Computed values

formula, space group, system, theory, remark, result
diamond cubic Si, -, "Bi(Si) center, net spin moment: 0 μB for charge +1, 1 μB for charge 0", DD-r²SCAN, depends on the cell's size; such values missed their lab check, photoluminescence linewidth at 0 K for recombination of a conduction-band electron with the defect in charge state +1 0.05 eV; emission bandwidth at 0 K for hole capture by a center of charge 0 0.06 eV
wurtzite GaN, P63mc, "F on N's site next to a vacancy of Ga, net spin 1 μB at charge 0 and 0 μB at charge -1", DFT-r2SCAN, such values missed their lab check, photoluminescence linewidth at 0 K for recombination of a conduction-band electron with the defect in charge state 0 0.40 eV; emission bandwidth at 0 K for hole capture by a center of charge -1 0.30 eV
monoclinic ZrO2, P21/c, "Os on Zr's site, net spin 1 μB at charge +3 and 2 μB at charge +2", HISS, such values missed their lab check, photoluminescence linewidth at 0 K for recombination of a conduction-band electron with the defect in charge state +3 0.55 eV
β-Si3N4, P63/m, "O on N's site, on the N site with 3 Si neighbours at a mean 1.74 Å, net spin 1 μB at charge -2 and 0 μB at charge -3, in a metastable form at charge -3", HISS, it has rearranged away from the named sites; one charge is never the lowest (negative U); such values missed their lab check, emission bandwidth at 0 K for hole capture by a center of charge -3 0.66 eV
4H-SiC, -, "Be(C) center, at the k site of C, total magnetic moment 3 μ_B for q = +1 and 2 μ_B for q = 0", DD-r²SCAN, one charge is never the lowest (negative U); the same atoms are lower as another defect; the spin is unsure; such values missed their lab check, photoluminescence linewidth at 0 K for recombination of a conduction-band electron with the defect in charge state +1 0.39 eV; emission bandwidth at 0 K for hole capture by a center of charge 0 0.40 eV
monoclinic HfO2, No. 14, "C(O) center, on O bonded to 4 Hf at 2.20 Å on average, magnetization 1 μB per cell at charge +1 and 0 μB per cell at charge 0, not the lowest-energy form at charge +1", DFT-HSE06, one charge is never the lowest (negative U); such values missed their lab check, photoluminescence linewidth at 0 K for recombination of a conduction-band electron with the defect in charge state +1 0.52 eV
alpha-quartz SiO2, P3221, "P on O's site, net spin 2 μB at charge +1 and 1 μB at charge 0", DD-r²SCAN, the spin is unsure; such values missed their lab check, photoluminescence linewidth at 0 K for recombination of a conduction-band electron with the defect in charge state +1 0.64 eV; emission bandwidth at 0 K for hole capture by a center of charge 0 0.62 eV
monoclinic Ga2O3, -, "Te(O) center, 3-fold Ga-coordinated O site, mean distance 1.91 Å, total magnetic moment 1 μB for q = +3 and 0 μB for q = +2", DFT-HSE06, one charge is never the lowest (negative U); such values missed their lab check, photoluminescence linewidth at 0 K for recombination of a conduction-band electron with the defect in charge state +3 0.47 eV
alpha-Al2O3, R-3c, "Ir on Al's site, net spin 3 μB at charge +3 and 2 μB at charge +2", DFT-HSE06, such values missed their lab check, photoluminescence linewidth at 0 K for recombination of a conduction-band electron with the defect in charge state +3 0.66 eV
HfZrO4, Pc, "Co on Hf's site, net spin 2 μB at charge +1 and 3 μB at charge 0, in a metastable form at charge 0", HISS, the same atoms are lower as another defect; a lower electronic state was found; such values missed their lab check, photoluminescence linewidth at 0 K for recombination of a conduction-band electron with the defect in charge state +1 0.55 eV
wurtzite AlN, No. 186, "Si(N) center, net spin moment: 2 μB for charge +1, 1 μB for charge 0", DD-r²SCAN, such values missed their lab check, emission bandwidth at 0 K for hole capture by a center of charge 0 0.48 eV
wurtzite ZnO, No. 186, "Rh(Zn) center, net spin moment: 1 μB for charge +2, 2 μB for charge +1", DFT-HSE06, such values missed their lab check, photoluminescence linewidth at 0 K for recombination of a conduction-band electron with the defect in charge state +2 0.49 eV